Computed values

Ba3PtO4 (space group I4/mmm), +1% biaxial strain parallel to (001) by LDA -> energy relative to the unstrained cell 3.396 meV/atom, mean in-plane stress, positive in tension 3.349 GPa
Si2CGe (space group P63mc), -2.25% biaxial strain in the (0001) plane, other dimensions held by PET-OMAD-S (machine-learned potential) -> energy relative to the unstrained cell 11.50 meV/atom, mean in-plane stress, positive in tension -5.666 GPa
SrCa3S4 (space group P4/mmm), +0.75% uniaxial strain along [110] by r²SCAN+D3(BJ) -> energy relative to the unstrained cell 0.544 meV/atom, uniaxial stress, positive in tension 0.958 GPa
RbCl2F (space group P4/mmm), -0.5% uniaxial strain along [100] by LDA -> energy relative to the unstrained cell 0.099 meV/atom, uniaxial stress, positive in tension -0.133 GPa
Mg2ZnO3 (space group P4/nmm), +3% strain along [100], no Poisson relaxation by PBEsol -> energy relative to the unstrained cell 7.657 meV/atom, uniaxial stress, positive in tension 8.729 GPa
HfZrS2Se2 (space group Cm), +3% uniaxial strain along [010], other dimensions held by r²SCAN+D3(BJ) -> energy relative to the unstrained cell 8.567 meV/atom, uniaxial stress, positive in tension 3.711 GPa
Mg3ZnO4 (space group Cmmm), +3.6% biaxial strain in the (001) plane, other dimensions held by r2SCAN -> energy relative to the unstrained cell 29.67 meV/atom, mean in-plane stress, positive in tension 13.36 GPa
AlB2N3 (space group Imm2), -1% biaxial strain parallel to (010) by optB88-vdW -> energy relative to the unstrained cell 3.139 meV/atom, mean in-plane stress, positive in tension -6.891 GPa
Al2O3 (alumina) (space group R3m), +1.5% biaxial strain parallel to (0001) by vdW-DF3-opt2 -> energy relative to the unstrained cell 6.738 meV/atom, mean in-plane stress, positive in tension 7.642 GPa
BaSrMg4Ag6 (space group P6/mmm), under biaxial strain of +4.5% in the (10-10) plane, other dimensions fixed by r2SCAN (remark: doubtful) -> energy relative to the unstrained cell 30.65 meV/atom
Be2STe (space group I-42d), +3.6% biaxial strain in the (001) plane, other dimensions held by PBEsol -> energy relative to the unstrained cell 23.25 meV/atom, mean in-plane stress, positive in tension 5.425 GPa
MgZnO2 (space group C2/m), -3% strain along [010], no Poisson relaxation by LDA -> energy relative to the unstrained cell 9.343 meV/atom, uniaxial stress, positive in tension -11.19 GPa